Computed values

- manganese cadmium vanadium oxide (MnCdV$_2$O$_7$) (#5): optB86b-vdW (remark: not the ground state; doubtful: it includes the strain energy of another functional's geometry) energy of mixing from Mn2V2O7 and Cd2V2O7 in the C2/m structure 6.103 meV/atom